Relaxed structures from a DFT study of these cases:
- Mo(CO)6 adsorbed on a full inhibitor layer of methanethiol (bound by MeSH → CH3S* + ½ H2; 6.2 per nm²) on bare TiN(100)
- the reaction [CH3S]* + Mo(CO)6 → [CH3S]Mo(CO)5* + CO at a full inhibitor layer of methanethiol (bound by MeSH → CH3S* + ½ H2; 6.2 per nm²) on bare TiN(100)
- the reaction Mo(CO)6 → Mo(CO)5* + CO* at a full inhibitor layer of methanethiol (bound by MeSH → CH3S* + ½ H2; 6.2 per nm²) on bare TiN(100)
- Mo(CO)6 adsorbed on a full inhibitor layer of methanethiol (bound by MeSH → CH3S* + ½ H2; 6.2 per nm²), less one molecule per cell, on bare TiN(100)
- the reaction Mo(CO)6 → Mo(CO)5* + CO* at a full inhibitor layer of methanethiol (bound by MeSH → CH3S* + ½ H2; 6.2 per nm²), less one molecule per cell, on bare TiN(100)
- the reaction [CH3S]* + Mo(CO)6 → [CH3S]Mo(CO)5* + CO at a full inhibitor layer of methanethiol (bound by MeSH → CH3S* + ½ H2; 6.2 per nm²), less one molecule per cell, on bare TiN(100)

They can include metastable forms and reference structures, such as a clean host or a free molecule. Learned potentials proposed many of the starting structures, and made any amorphous part.

A slab (C17H33MoN80O6S11Ti80), relaxed in r2SCAN+rVV10 with the first 80 atoms held:
228
Lattice="13.3585 0 0 0 13.3585 0 0 0 30" pbc="T T F"
N 0 0 6
N 6.679 0 6
Ti 4.676 0.668 6
Ti 11.355 0.668 6
N 2.672 1.336 6
N 9.351 1.336 6
Ti 0.668 2.004 6
Ti 7.347 2.004 6
N 5.343 2.672 6
N 12.023 2.672 6
Ti 3.34 3.34 6
Ti 10.019 3.34 6
N 1.336 4.008 6
N 8.015 4.008 6
Ti 6.011 4.676 6
Ti 12.691 4.676 6
N 4.008 5.343 6
N 10.687 5.343 6
Ti 2.004 6.011 6
Ti 8.683 6.011 6
N 0 6.679 6
N 6.679 6.679 6
Ti 4.676 7.347 6
Ti 11.355 7.347 6
N 2.672 8.015 6
N 9.351 8.015 6
Ti 0.668 8.683 6
Ti 7.347 8.683 6
N 5.343 9.351 6
N 12.023 9.351 6
Ti 3.34 10.019 6
Ti 10.019 10.019 6
N 1.336 10.687 6
N 8.015 10.687 6
Ti 6.011 11.355 6
Ti 12.691 11.355 6
N 4.008 12.023 6
N 10.687 12.023 6
Ti 2.004 12.691 6
Ti 8.683 12.691 6
Ti 0 0 8.112
Ti 6.679 0 8.112
N 4.676 0.668 8.112
N 11.355 0.668 8.112
Ti 2.672 1.336 8.112
Ti 9.351 1.336 8.112
N 0.668 2.004 8.112
N 7.347 2.004 8.112
Ti 5.343 2.672 8.112
Ti 12.023 2.672 8.112
N 3.34 3.34 8.112
N 10.019 3.34 8.112
Ti 1.336 4.008 8.112
Ti 8.015 4.008 8.112
N 6.011 4.676 8.112
N 12.691 4.676 8.112
Ti 4.008 5.343 8.112
Ti 10.687 5.343 8.112
N 2.004 6.011 8.112
N 8.683 6.011 8.112
Ti 0 6.679 8.112
Ti 6.679 6.679 8.112
N 4.676 7.347 8.112
N 11.355 7.347 8.112
Ti 2.672 8.015 8.112
Ti 9.351 8.015 8.112
N 0.668 8.683 8.112
N 7.347 8.683 8.112
Ti 5.343 9.351 8.112
Ti 12.023 9.351 8.112
N 3.34 10.019 8.112
N 10.019 10.019 8.112
Ti 1.336 10.687 8.112
Ti 8.015 10.687 8.112
N 6.011 11.355 8.112
N 12.691 11.355 8.112
Ti 4.008 12.023 8.112
Ti 10.687 12.023 8.112
N 2.004 12.691 8.112
N 8.683 12.691 8.112
N 6.681 0.019 10.244
Ti 11.355 0.593 10.205
Ti 4.634 0.706 10.218
N 9.355 1.329 10.231
Ti 0.71 1.967 10.22
Ti 7.356 2.057 10.211
N 12.024 2.649 10.245
N 5.352 2.687 10.249
Ti 3.347 3.338 10.243
Ti 10.005 3.378 10.21
Ti 6.011 4.68 10.217
Ti 12.677 4.677 10.232
Ti 1.992 6.012 10.239
Ti 8.707 5.962 10.235
N 6.682 6.696 10.246
Ti 11.357 7.333 10.22
Ti 4.632 7.384 10.233
N 9.351 8.018 10.244
Ti 0.693 8.659 10.247
Ti 7.352 8.734 10.197
Ti 3.346 10.021 10.241
Ti 10.014 10.076 10.233
Ti 12.681 11.336 10.239
Ti 6.011 11.36 10.222
N 10.698 12.008 10.224
Ti 8.713 12.633 10.192
N 2.671 1.334 10.287
N 1.335 3.994 10.268
N 8.014 4.018 10.289
N 10.69 5.341 10.289
N 4.003 5.356 10.263
N 13.351 6.668 10.259
N 2.667 8.016 10.289
N 12.021 9.341 10.258
N 5.348 9.366 10.251
N 1.337 10.676 10.281
N 8.007 10.694 10.27
N 4.005 12.038 10.267
Ti 1.995 12.688 10.254
N 13.356 13.336 10.25
Ti 6.684 0.02 12.208
Ti 9.369 1.29 12.195
Ti 12.018 2.661 12.205
Ti 6.676 6.685 12.209
Ti 9.341 8.025 12.219
N 7.389 8.674 12.236
N 8.697 12.696 12.214
N 11.3 0.638 12.265
N 4.722 0.729 12.26
N 0.626 1.944 12.267
N 7.402 1.974 12.298
Ti 5.369 2.724 12.346
N 10.047 3.277 12.263
N 3.395 3.356 12.328
N 12.692 4.578 12.305
N 6.006 4.757 12.264
N 1.946 5.986 12.292
N 4.714 7.405 12.313
N 11.31 7.371 12.261
N 0.636 8.629 12.328
Ti 5.378 9.399 12.349
N 3.405 10.047 12.285
N 9.951 10.046 12.281
N 12.693 11.317 12.315
N 6.014 11.443 12.299
N 1.958 12.673 12.342
Ti 1.365 3.931 12.362
Ti 3.964 5.393 12.365
N 8.665 6.054 12.354
Ti 13.334 6.639 12.359
Ti 12.042 9.364 12.354
Ti 1.392 10.619 12.385
Ti 3.989 12.097 12.367
Ti 13.323 13.312 12.358
Ti 8.012 3.986 12.632
Ti 10.701 5.345 12.642
Ti 7.996 10.729 12.63
Ti 2.682 1.328 12.696
Ti 2.695 8.002 12.7
Ti 10.728 11.941 12.945
S 3.779 0.028 14.584
H 11.215 1.738 14.569
S 1.644 2.616 14.584
S 6.33 3.492 14.555
S 9.521 4.303 14.603
S 3.174 6.323 14.579
S 12.14 6.34 14.56
H 10.179 7.93 14.553
S 2.319 9.606 14.593
S 6.605 9.594 14.551
S 8.887 12.206 14.639
S 11.51 9.959 14.676
S 12.405 12.97 14.683
H 9.157 9.394 14.831
H 7.45 1.384 14.987
H 8.33 6.357 15.093
H 5.381 7.203 15.075
C 10.098 8.898 15.061
H 13.005 4.158 15.157
C 11.743 1.161 15.338
H 3.759 3.571 15.278
H 1.703 12.351 15.281
H 0.403 8.346 15.381
H 5.996 11.763 15.444
C 6.926 2.13 15.589
H 12.565 1.758 15.734
C 12.754 5.074 15.69
C 8.839 5.588 15.679
C 4.532 6.843 15.657
C 5.834 10.727 15.74
C 2.88 3.174 15.782
C 1.208 8.915 15.842
H 4.763 10.525 15.769
C 2.555 12.805 15.783
H 11.024 0.942 16.128
H 6.072 1.657 16.074
H 10.109 8.671 16.129
H 0.294 5.453 16.18
H 9.656 6.05 16.236
H 7.618 2.519 16.338
H 4.842 5.986 16.257
H 4.197 7.654 16.306
C 9.168 11.649 16.349
H 2.204 0.297 16.369
H 3.172 2.325 16.401
H 2.436 3.953 16.402
H 11.985 4.859 16.434
H 8.12 5.136 16.363
H 0.775 9.733 16.418
H 3.024 12.069 16.436
H 1.788 8.262 16.495
H 8.65 10.709 16.535
H 10.237 11.524 16.522
H 6.267 10.552 16.726
H 8.766 12.416 17.012
O 7.572 8.003 17.574
O 12.277 7.782 17.719
C 8.396 7.671 18.293
C 11.384 7.541 18.386
O 9.781 4.102 18.563
C 9.791 5.174 18.954
Mo 9.824 7.105 19.66
C 9.869 9.046 20.332
O 9.894 10.128 20.692
C 8.318 6.657 20.98
C 11.201 6.569 21.087
O 7.483 6.406 21.715
O 11.961 6.274 21.886

A slab (C17H33MoN80O6S11Ti80), relaxed in r2SCAN+rVV10 with the first 80 atoms held:
228
Lattice="13.3585 0 0 0 13.3585 0 0 0 30" pbc="T T F"
N 0 0 6
N 6.679 0 6
Ti 4.676 0.668 6
Ti 11.355 0.668 6
N 2.672 1.336 6
N 9.351 1.336 6
Ti 0.668 2.004 6
Ti 7.347 2.004 6
N 5.343 2.672 6
N 12.023 2.672 6
Ti 3.34 3.34 6
Ti 10.019 3.34 6
N 1.336 4.008 6
N 8.015 4.008 6
Ti 6.011 4.676 6
Ti 12.691 4.676 6
N 4.008 5.343 6
N 10.687 5.343 6
Ti 2.004 6.011 6
Ti 8.683 6.011 6
N 0 6.679 6
N 6.679 6.679 6
Ti 4.676 7.347 6
Ti 11.355 7.347 6
N 2.672 8.015 6
N 9.351 8.015 6
Ti 0.668 8.683 6
Ti 7.347 8.683 6
N 5.343 9.351 6
N 12.023 9.351 6
Ti 3.34 10.019 6
Ti 10.019 10.019 6
N 1.336 10.687 6
N 8.015 10.687 6
Ti 6.011 11.355 6
Ti 12.691 11.355 6
N 4.008 12.023 6
N 10.687 12.023 6
Ti 2.004 12.691 6
Ti 8.683 12.691 6
Ti 0 0 8.112
Ti 6.679 0 8.112
N 4.676 0.668 8.112
N 11.355 0.668 8.112
Ti 2.672 1.336 8.112
Ti 9.351 1.336 8.112
N 0.668 2.004 8.112
N 7.347 2.004 8.112
Ti 5.343 2.672 8.112
Ti 12.023 2.672 8.112
N 3.34 3.34 8.112
N 10.019 3.34 8.112
Ti 1.336 4.008 8.112
Ti 8.015 4.008 8.112
N 6.011 4.676 8.112
N 12.691 4.676 8.112
Ti 4.008 5.343 8.112
Ti 10.687 5.343 8.112
N 2.004 6.011 8.112
N 8.683 6.011 8.112
Ti 0 6.679 8.112
Ti 6.679 6.679 8.112
N 4.676 7.347 8.112
N 11.355 7.347 8.112
Ti 2.672 8.015 8.112
Ti 9.351 8.015 8.112
N 0.668 8.683 8.112
N 7.347 8.683 8.112
Ti 5.343 9.351 8.112
Ti 12.023 9.351 8.112
N 3.34 10.019 8.112
N 10.019 10.019 8.112
Ti 1.336 10.687 8.112
Ti 8.015 10.687 8.112
N 6.011 11.355 8.112
N 12.691 11.355 8.112
Ti 4.008 12.023 8.112
Ti 10.687 12.023 8.112
N 2.004 12.691 8.112
N 8.683 12.691 8.112
N 6.681 0.02 10.244
Ti 11.355 0.593 10.205
Ti 4.634 0.707 10.218
N 9.355 1.329 10.231
Ti 0.71 1.966 10.22
Ti 7.356 2.058 10.211
N 12.024 2.649 10.245
N 5.352 2.687 10.249
Ti 3.348 3.338 10.243
Ti 10.004 3.379 10.209
Ti 6.012 4.68 10.217
Ti 12.677 4.677 10.231
Ti 1.992 6.012 10.238
Ti 8.707 5.963 10.235
N 6.682 6.696 10.247
Ti 11.356 7.333 10.22
Ti 4.633 7.384 10.233
N 9.35 8.018 10.244
Ti 0.693 8.658 10.247
Ti 7.353 8.733 10.198
Ti 3.346 10.021 10.24
Ti 10.013 10.076 10.233
Ti 12.681 11.336 10.238
Ti 6.011 11.36 10.221
N 10.698 12.008 10.224
Ti 8.713 12.634 10.192
N 13.356 13.336 10.25
N 2.671 1.334 10.288
N 1.335 3.994 10.268
N 8.014 4.018 10.289
N 10.689 5.341 10.289
N 4.003 5.356 10.263
N 13.351 6.668 10.258
N 2.667 8.016 10.289
N 12.021 9.34 10.257
N 5.348 9.366 10.251
N 1.337 10.676 10.281
N 8.007 10.694 10.27
N 4.005 12.038 10.267
Ti 1.994 12.688 10.253
Ti 6.683 0.021 12.208
Ti 9.369 1.289 12.195
Ti 12.019 2.661 12.204
Ti 6.676 6.684 12.21
Ti 9.341 8.024 12.22
N 7.389 8.673 12.236
N 8.697 12.697 12.215
N 11.301 0.639 12.267
N 4.723 0.729 12.259
N 0.625 1.944 12.266
N 7.403 1.975 12.298
Ti 5.37 2.726 12.346
N 10.047 3.278 12.26
N 3.395 3.357 12.328
N 12.692 4.578 12.305
N 6.006 4.757 12.264
N 1.946 5.985 12.291
N 4.714 7.406 12.313
N 11.31 7.37 12.259
N 0.635 8.628 12.328
Ti 5.377 9.4 12.347
N 3.405 10.048 12.284
N 9.951 10.047 12.278
N 12.693 11.315 12.314
N 6.013 11.444 12.298
N 1.958 12.672 12.342
Ti 1.365 3.932 12.363
Ti 3.964 5.393 12.366
N 8.666 6.053 12.36
Ti 13.333 6.637 12.358
Ti 12.044 9.363 12.352
Ti 1.393 10.62 12.385
Ti 3.989 12.096 12.366
Ti 13.321 13.311 12.358
Ti 8.015 3.987 12.636
Ti 10.701 5.343 12.644
Ti 7.995 10.731 12.627
Ti 2.681 1.328 12.694
Ti 2.693 8.002 12.698
Ti 10.727 11.938 12.944
H 10.16 7.917 14.521
S 6.605 9.601 14.544
S 3.779 0.029 14.582
H 11.213 1.715 14.593
S 1.644 2.615 14.582
S 6.334 3.495 14.556
S 9.54 4.278 14.605
S 3.174 6.322 14.579
S 12.14 6.339 14.558
S 2.318 9.606 14.592
S 8.891 12.203 14.642
S 11.498 9.942 14.676
S 12.409 12.952 14.681
H 9.142 9.386 14.803
H 7.461 1.391 14.989
C 10.079 8.882 15.036
H 5.348 7.276 15.079
H 12.967 4.143 15.153
H 8.36 6.316 15.181
H 3.76 3.57 15.274
H 1.702 12.357 15.283
C 11.749 1.136 15.353
H 0.4 8.346 15.376
H 5.937 11.764 15.407
C 6.924 2.129 15.589
H 12.573 1.733 15.745
C 12.761 5.071 15.682
C 8.882 5.531 15.733
C 4.533 6.838 15.656
C 5.836 10.731 15.736
C 2.882 3.171 15.779
C 1.204 8.915 15.839
H 4.777 10.482 15.815
C 2.558 12.804 15.784
H 11.039 0.907 16.149
H 6.065 1.647 16.057
H 0.327 5.433 16.135
H 10.076 8.642 16.101
H 4.899 5.963 16.195
H 9.711 5.976 16.288
C 9.181 11.64 16.348
H 2.215 0.293 16.378
H 3.177 2.322 16.396
H 7.601 2.516 16.352
H 2.44 3.949 16.401
H 8.179 5.059 16.42
H 4.176 7.589 16.363
H 0.77 9.733 16.414
H 3.028 12.062 16.429
H 12.015 4.888 16.457
H 1.782 8.262 16.494
H 8.681 10.688 16.527
H 10.251 11.533 16.523
H 6.317 10.605 16.707
H 8.764 12.392 17.018
O 7.376 7.953 17.392
O 12.234 7.74 17.68
C 8.236 7.889 18.141
C 11.291 7.756 18.322
O 9.539 4.582 19.304
C 9.59 5.715 19.432
Mo 9.676 7.76 19.602
C 9.764 9.813 19.657
O 9.808 10.954 19.664
C 8.162 7.757 20.985
C 11.007 7.619 21.159
O 7.334 7.749 21.771
O 11.728 7.538 22.04

A slab (C17H33MoN80O6S11Ti80), relaxed in r2SCAN+rVV10 with the first 80 atoms held:
228
Lattice="13.3585 0 0 0 13.3585 0 0 0 30" pbc="T T F"
N 0 0 6
N 6.679 0 6
Ti 4.676 0.668 6
Ti 11.355 0.668 6
N 2.672 1.336 6
N 9.351 1.336 6
Ti 0.668 2.004 6
Ti 7.347 2.004 6
N 5.343 2.672 6
N 12.023 2.672 6
Ti 3.34 3.34 6
Ti 10.019 3.34 6
N 1.336 4.008 6
N 8.015 4.008 6
Ti 6.011 4.676 6
Ti 12.691 4.676 6
N 4.008 5.343 6
N 10.687 5.343 6
Ti 2.004 6.011 6
Ti 8.683 6.011 6
N 0 6.679 6
N 6.679 6.679 6
Ti 4.676 7.347 6
Ti 11.355 7.347 6
N 2.672 8.015 6
N 9.351 8.015 6
Ti 0.668 8.683 6
Ti 7.347 8.683 6
N 5.343 9.351 6
N 12.023 9.351 6
Ti 3.34 10.019 6
Ti 10.019 10.019 6
N 1.336 10.687 6
N 8.015 10.687 6
Ti 6.011 11.355 6
Ti 12.691 11.355 6
N 4.008 12.023 6
N 10.687 12.023 6
Ti 2.004 12.691 6
Ti 8.683 12.691 6
Ti 0 0 8.112
Ti 6.679 0 8.112
N 4.676 0.668 8.112
N 11.355 0.668 8.112
Ti 2.672 1.336 8.112
Ti 9.351 1.336 8.112
N 0.668 2.004 8.112
N 7.347 2.004 8.112
Ti 5.343 2.672 8.112
Ti 12.023 2.672 8.112
N 3.34 3.34 8.112
N 10.019 3.34 8.112
Ti 1.336 4.008 8.112
Ti 8.015 4.008 8.112
N 6.011 4.676 8.112
N 12.691 4.676 8.112
Ti 4.008 5.343 8.112
Ti 10.687 5.343 8.112
N 2.004 6.011 8.112
N 8.683 6.011 8.112
Ti 0 6.679 8.112
Ti 6.679 6.679 8.112
N 4.676 7.347 8.112
N 11.355 7.347 8.112
Ti 2.672 8.015 8.112
Ti 9.351 8.015 8.112
N 0.668 8.683 8.112
N 7.347 8.683 8.112
Ti 5.343 9.351 8.112
Ti 12.023 9.351 8.112
N 3.34 10.019 8.112
N 10.019 10.019 8.112
Ti 1.336 10.687 8.112
Ti 8.015 10.687 8.112
N 6.011 11.355 8.112
N 12.691 11.355 8.112
Ti 4.008 12.023 8.112
Ti 10.687 12.023 8.112
N 2.004 12.691 8.112
N 8.683 12.691 8.112
N 6.684 0.018 10.243
Ti 11.357 0.591 10.213
Ti 4.639 0.706 10.212
N 9.357 1.329 10.228
Ti 0.706 1.97 10.227
Ti 7.36 2.056 10.212
N 12.023 2.647 10.244
N 5.355 2.688 10.248
Ti 3.349 3.338 10.242
Ti 10.01 3.378 10.214
Ti 6.014 4.681 10.215
Ti 12.674 4.668 10.237
Ti 1.987 6.013 10.238
Ti 8.709 5.962 10.235
N 6.682 6.696 10.246
Ti 11.358 7.337 10.225
Ti 4.631 7.382 10.23
N 9.351 8.019 10.247
Ti 7.352 8.733 10.195
N 5.346 9.365 10.25
Ti 3.342 10.02 10.241
Ti 10.014 10.077 10.234
Ti 12.678 11.336 10.247
Ti 6.01 11.358 10.218
N 10.698 12.008 10.215
Ti 8.716 12.632 10.189
N 2.671 1.333 10.288
N 1.335 3.993 10.271
N 8.017 4.017 10.286
N 10.69 5.342 10.29
N 4.002 5.357 10.263
N 13.349 6.668 10.259
N 2.664 8.017 10.29
Ti 0.689 8.664 10.251
N 12.018 9.342 10.26
N 1.335 10.677 10.284
N 8.006 10.692 10.263
N 4.005 12.037 10.267
Ti 1.993 12.687 10.262
N 0 13.336 10.259
Ti 6.691 0.018 12.211
N 4.734 0.734 12.232
Ti 9.371 1.289 12.189
Ti 12.014 2.655 12.217
Ti 6.675 6.685 12.208
Ti 9.34 8.026 12.216
N 7.387 8.674 12.232
N 8.709 12.695 12.199
N 11.306 0.613 12.281
N 0.627 1.944 12.266
N 7.406 1.973 12.298
Ti 5.378 2.725 12.345
N 10.044 3.278 12.271
N 3.401 3.358 12.322
N 12.692 4.576 12.307
N 6.007 4.758 12.26
N 1.943 5.986 12.287
N 8.664 6.057 12.349
N 4.712 7.403 12.309
N 11.305 7.374 12.272
N 0.628 8.631 12.327
Ti 5.371 9.389 12.347
N 3.403 10.047 12.293
N 9.947 10.05 12.284
N 12.684 11.337 12.336
N 6.014 11.436 12.293
Ti 13.316 13.294 12.346
Ti 1.364 3.932 12.368
Ti 3.964 5.394 12.365
Ti 13.329 6.643 12.358
Ti 12.033 9.381 12.357
Ti 1.392 10.621 12.395
Ti 3.992 12.093 12.362
N 1.962 12.669 12.352
Ti 8.016 3.989 12.644
Ti 7.971 10.724 12.637
Ti 2.692 1.335 12.679
Ti 10.703 5.345 12.654
Ti 2.689 8.003 12.699
Ti 10.687 11.94 12.972
H 12.35 2.254 14.412
S 3.861 0.07 14.529
S 6.342 3.504 14.55
S 6.562 9.55 14.55
S 1.679 2.607 14.576
S 9.512 4.344 14.615
S 3.154 6.324 14.57
S 12.148 6.335 14.556
S 2.268 9.597 14.6
S 8.716 12.183 14.597
H 10.657 1.66 14.718
S 11.524 10.104 14.666
H 10.397 7.991 14.835
H 9.22 9.355 14.753
S 12.299 13.225 14.903
H 7.406 1.372 15.01
C 11.706 1.586 15.002
H 8.382 6.431 15.105
H 5.367 7.151 15.118
H 13.219 4.255 15.202
C 10.171 9.007 15.159
H 3.781 3.595 15.252
H 0.394 8.239 15.314
H 1.789 12.446 15.286
H 5.877 11.686 15.468
C 6.94 2.161 15.606
C 12.793 5.113 15.719
C 8.839 5.632 15.694
C 4.488 6.836 15.679
H 4.64 10.425 15.68
C 5.708 10.641 15.725
C 2.912 3.185 15.764
C 1.134 8.867 15.806
C 2.688 12.84 15.759
H 11.803 1.958 16.018
H 6.093 1.74 16.147
H 10.094 8.992 16.246
H 7.677 2.549 16.309
H 8.079 5.19 16.338
H 0.216 5.59 16.312
H 4.747 5.988 16.315
H 9.647 6.047 16.296
H 4.152 7.673 16.292
H 0.621 9.667 16.337
C 8.779 11.57 16.299
H 3.163 12.057 16.345
H 2.411 0.311 16.409
H 3.219 2.345 16.387
H 2.454 3.952 16.387
H 11.983 4.784 16.371
H 8.347 10.576 16.376
H 1.719 8.271 16.507
H 9.816 11.553 16.619
H 6.077 10.443 16.73
H 8.219 12.268 16.92
Mo 12.54 12.791 17.65
C 10.743 0.399 17.743
C 0.184 1.212 17.743
O 9.749 0.954 17.892
O 0.754 2.19 17.928
C 11.708 10.937 17.858
C 0.928 11.772 17.929
O 11.321 9.898 18.159
O 1.841 11.177 18.289
C 12.503 12.854 19.601
O 12.474 12.912 20.752
O 11.043 4.765 21.317
C 10.106 5.089 21.851

A slab (C16H33MoN80O5S11Ti80), relaxed in r2SCAN+rVV10 with the first 80 atoms held:
226
Lattice="13.3585 0 0 0 13.3585 0 0 0 30" pbc="T T F"
N 0 0 6
N 6.679 0 6
Ti 4.676 0.668 6
Ti 11.355 0.668 6
N 2.672 1.336 6
N 9.351 1.336 6
Ti 0.668 2.004 6
Ti 7.347 2.004 6
N 5.343 2.672 6
N 12.023 2.672 6
Ti 3.34 3.34 6
Ti 10.019 3.34 6
N 1.336 4.008 6
N 8.015 4.008 6
Ti 6.011 4.676 6
Ti 12.691 4.676 6
N 4.008 5.343 6
N 10.687 5.343 6
Ti 2.004 6.011 6
Ti 8.683 6.011 6
N 0 6.679 6
N 6.679 6.679 6
Ti 4.676 7.347 6
Ti 11.355 7.347 6
N 2.672 8.015 6
N 9.351 8.015 6
Ti 0.668 8.683 6
Ti 7.347 8.683 6
N 5.343 9.351 6
N 12.023 9.351 6
Ti 3.34 10.019 6
Ti 10.019 10.019 6
N 1.336 10.687 6
N 8.015 10.687 6
Ti 6.011 11.355 6
Ti 12.691 11.355 6
N 4.008 12.023 6
N 10.687 12.023 6
Ti 2.004 12.691 6
Ti 8.683 12.691 6
Ti 0 0 8.112
Ti 6.679 0 8.112
N 4.676 0.668 8.112
N 11.355 0.668 8.112
Ti 2.672 1.336 8.112
Ti 9.351 1.336 8.112
N 0.668 2.004 8.112
N 7.347 2.004 8.112
Ti 5.343 2.672 8.112
Ti 12.023 2.672 8.112
N 3.34 3.34 8.112
N 10.019 3.34 8.112
Ti 1.336 4.008 8.112
Ti 8.015 4.008 8.112
N 6.011 4.676 8.112
N 12.691 4.676 8.112
Ti 4.008 5.343 8.112
Ti 10.687 5.343 8.112
N 2.004 6.011 8.112
N 8.683 6.011 8.112
Ti 0 6.679 8.112
Ti 6.679 6.679 8.112
N 4.676 7.347 8.112
N 11.355 7.347 8.112
Ti 2.672 8.015 8.112
Ti 9.351 8.015 8.112
N 0.668 8.683 8.112
N 7.347 8.683 8.112
Ti 5.343 9.351 8.112
Ti 12.023 9.351 8.112
N 3.34 10.019 8.112
N 10.019 10.019 8.112
Ti 1.336 10.687 8.112
Ti 8.015 10.687 8.112
N 6.011 11.355 8.112
N 12.691 11.355 8.112
Ti 4.008 12.023 8.112
Ti 10.687 12.023 8.112
N 2.004 12.691 8.112
N 8.683 12.691 8.112
N 6.684 0.018 10.244
Ti 11.357 0.591 10.212
Ti 4.638 0.706 10.212
N 9.357 1.329 10.228
Ti 0.706 1.971 10.227
Ti 7.359 2.057 10.212
N 12.023 2.647 10.244
N 5.354 2.687 10.248
Ti 3.348 3.338 10.242
Ti 10.009 3.379 10.213
Ti 6.014 4.68 10.214
Ti 12.673 4.67 10.236
Ti 1.988 6.013 10.238
Ti 8.709 5.96 10.234
N 6.682 6.696 10.246
Ti 11.358 7.336 10.224
Ti 4.63 7.382 10.23
N 9.35 8.018 10.247
Ti 7.351 8.733 10.195
N 5.345 9.364 10.249
Ti 3.342 10.019 10.241
Ti 10.014 10.077 10.233
Ti 12.678 11.336 10.246
Ti 6.01 11.358 10.217
N 10.699 12.008 10.215
Ti 8.715 12.632 10.189
N 2.671 1.333 10.288
N 1.334 3.994 10.271
N 8.016 4.017 10.286
N 10.69 5.342 10.29
N 4.002 5.356 10.262
N 13.349 6.669 10.258
N 2.665 8.017 10.289
Ti 0.69 8.664 10.25
N 12.018 9.342 10.26
N 1.334 10.678 10.284
N 8.006 10.692 10.264
N 4.005 12.037 10.267
Ti 1.994 12.687 10.262
N 0 13.336 10.259
Ti 6.691 0.018 12.212
N 4.734 0.733 12.232
Ti 9.371 1.288 12.19
Ti 12.014 2.656 12.217
Ti 6.675 6.685 12.208
Ti 9.34 8.025 12.217
N 7.388 8.673 12.232
N 8.71 12.695 12.199
N 11.306 0.612 12.281
N 0.626 1.944 12.266
N 7.406 1.973 12.299
Ti 5.377 2.725 12.345
N 10.044 3.277 12.27
N 3.401 3.358 12.322
N 12.692 4.576 12.307
N 6.007 4.758 12.26
N 1.943 5.986 12.287
N 4.712 7.403 12.309
N 11.305 7.374 12.272
N 0.628 8.63 12.327
Ti 5.37 9.389 12.346
N 3.403 10.047 12.293
N 9.947 10.049 12.284
N 12.683 11.337 12.337
N 6.013 11.436 12.293
Ti 13.316 13.294 12.345
Ti 1.364 3.932 12.368
Ti 3.963 5.393 12.365
N 8.664 6.056 12.35
Ti 13.331 6.643 12.358
Ti 12.034 9.38 12.357
Ti 1.392 10.621 12.394
Ti 3.992 12.092 12.362
N 1.962 12.669 12.353
Ti 8.017 3.989 12.644
Ti 7.971 10.723 12.636
Ti 2.691 1.335 12.68
Ti 10.703 5.345 12.653
Ti 2.689 8.003 12.7
Ti 10.687 11.938 12.972
H 12.347 2.249 14.411
S 3.863 0.071 14.53
S 6.342 3.507 14.55
S 6.561 9.549 14.548
S 1.678 2.606 14.577
S 9.517 4.339 14.615
S 3.153 6.324 14.57
S 12.15 6.338 14.556
S 2.269 9.598 14.6
S 8.714 12.182 14.597
H 10.654 1.655 14.722
S 11.521 10.101 14.664
H 10.391 7.988 14.827
H 9.215 9.354 14.759
S 12.298 13.22 14.901
H 7.408 1.377 15.014
C 11.704 1.581 15.003
H 8.389 6.425 15.118
H 5.369 7.142 15.121
H 13.181 4.238 15.197
C 10.168 9.003 15.157
H 3.78 3.594 15.253
H 0.397 8.237 15.312
H 1.791 12.45 15.289
H 5.881 11.687 15.464
C 6.941 2.167 15.608
C 12.803 5.118 15.715
C 8.845 5.622 15.702
C 4.486 6.835 15.681
H 4.639 10.431 15.672
C 5.707 10.643 15.721
C 2.912 3.182 15.764
C 1.134 8.867 15.806
C 2.692 12.842 15.761
H 11.804 1.953 16.019
H 6.095 1.746 16.151
H 10.099 8.982 16.245
H 7.678 2.558 16.31
H 8.085 5.177 16.343
H 0.264 5.579 16.268
H 4.739 5.989 16.322
H 9.654 6.033 16.307
H 4.153 7.678 16.289
H 0.618 9.666 16.335
C 8.778 11.565 16.298
H 3.166 12.056 16.345
H 2.417 0.311 16.414
H 3.22 2.341 16.385
H 2.455 3.948 16.39
H 12.011 4.826 16.406
H 8.347 10.571 16.375
H 1.719 8.273 16.508
H 9.816 11.547 16.617
H 6.072 10.444 16.728
H 8.219 12.262 16.922
Mo 12.541 12.787 17.648
C 10.741 0.391 17.743
C 0.177 1.211 17.745
O 9.745 0.939 17.901
O 0.739 2.194 17.93
C 11.711 10.932 17.854
C 0.931 11.773 17.926
O 11.325 9.892 18.152
O 1.842 11.175 18.289
C 12.509 12.844 19.599
O 12.476 12.894 20.75
